Task: estimate the r²SCAN result for Li2 Mg1 Se4 Si1 in I-4.
Answer: shear modulus 16 GPa and Young's modulus 42 GPa

Task: estimate the HSE06 result for the Ba-Mg-Hg compound BaMg5Hg2 in Immm.
Answer: computed band gap 0.0 eV

Task: estimate the r2SCANh result for lanthanum rhodium telluride (LaRhTe) in F-43m.
Answer: computed least direct gap 1.57 eV, density 8.06 g/cm³ and energy above competing phases -10 meV/atom

Q: What does r2SCAN+U+rVV10 give for Fe21O23 in P1?
A: The density is 5.62 g/cm³ and the energy above competing phases is 38 meV/atom.

Q: What does r2SCAN+rVV10 give for rhombohedral BiAlO3?
A: The bulk modulus is 144 GPa.

Task: estimate the r²SCAN result for Na4 O4 Si1(101) surface in P-1.
Answer: ionization energy 4.2 eV

Task: estimate the r2SCAN+rVV10 result for the (010) surface of BeGeN2 in Pna21.
Answer: surface energy 2.4 J/m²

Task: estimate the r²SCAN result for SrCaMgP2 in P3m1.
Answer: shear modulus 30 GPa and Young's modulus 76 GPa

Q: What does r²SCAN give for calcium rhodium hydride (CaRhH3) in Pm-3m?
A: The density is 5.05 g/cm³, the energy above competing phases is -14 meV/atom, the cohesive energy is 3.56 eV/atom and the states at Fermi level is 0.17 per eV per atom.

Q: What does r²SCAN give for lithium titanium oxide (Li8TiO6) in R-3?
A: The formation energy is -2.3 eV per atom.

Task: estimate the r2SCAN+rVV10 result for Hg1 Se1 Te2 Zn2 in Cmc2_1.
Answer: computed band gap 0.9 eV

Task: estimate the r2SCAN+rVV10 result for As1 Na3 S4(100) surface in I-43m.
Answer: ionization energy 6.3 eV

Q: What does r2SCAN+rVV10 give for lanthanum tin sulfide (La2SnS5) in Pbam?
A: The volume is 22 Å³ per atom.

Q: What does r²SCAN give for quaternary Heusler MnFeCoGa in F-43m?
A: The shear modulus is 58 GPa and the Young's modulus is 153 GPa.

Task: estimate the PBEsol+DMFT at 600 K with a fixed double counting, paramagnetic result for Zr3Mn4Ge4 in Immm.
Answer: paramagnet's gap by DMFT 0.0 eV, largest instantaneous local moment along one axis by DMFT 2.97 μB and paramagnet's largest lasting local moment along one axis by DMFT 2.46 μB

Task: estimate the r2SCAN+rVV10 result for AgGaGeTe4 in I-4.
Answer: formation energy -0.2 eV per atom

Q: What does r2SCAN+D4 give for zinc-blende GaBi(110) surface?
A: The work function is 4.1 eV.

Q: What does r2SCAN+rVV10 give for vanadium selenide (V5Se8) in C2/m?
A: The volume is 20 Å³ per atom.

Q: What does the RPA on the bulk modulus (on r2SCAN's orbitals) give for stannite Cu2ZnSiTe4 in I-42m?
A: The bulk modulus by the RPA is 59.5 GPa.

Task: estimate the PBEsol result for A15 Nb3Ga(321) surface.
Answer: surface energy 2.3 J/m²

Task: estimate the r2SCAN+rVV10 result for Cs2Ba2O3 in P21/c.
Answer: volume 27 Å³ per atom

Task: estimate the r2SCAN+rVV10 result for monoclinic Cu2GeS3.
Answer: shear modulus 37 GPa and Young's modulus 97 GPa

Task: estimate the HSE06 result for O20 Sb12 Ti1 in I23.
Answer: computed least direct gap 3.71 eV

Task: estimate the HSE06 result for B3 Ca4 Li1 N6 in Im-3m.
Answer: computed least direct gap 4.19 eV

Q: What does r²SCAN give for titanium tin oxide (Ti5Sn3O) in P6_3/mcm?
A: The bulk modulus is 129 GPa.

Q: What does r²SCAN give for Ti6CN2 in P42/mnm?
A: The formation energy is -1.2 eV per atom.

Task: estimate the HSE06 result for B6 C1 Li1 in Amm2.
Answer: computed band gap 2.0 eV

Task: estimate the HSE06 result for AgMg2GaTe4 in I-42m.
Answer: computed band gap 2.2 eV

Q: What does HSE06 give for lithium gold sulfide (LiAuS) in Fddd?
A: The computed band gap is 2.2 eV.

Q: What does rev-vdW-DF2 give for Cl1 Te1 in C2/m?
A: The volume is 29 Å³ per atom.

Q: What does derived from diffusion Monte Carlo on cohesion (with LDA's fixed nodes) and from the RPA on formation and cohesion (on r2SCAN's orbitals) give for Sr-åkermanite (Sr2MgSi2O7)?
A: The shortfall of the RPA's cohesive energy is 0.26 eV per atom.

Task: estimate the r²SCAN result for the (011) facet of La-Os compound La2Os in Pnma.
Answer: work function 2.4 eV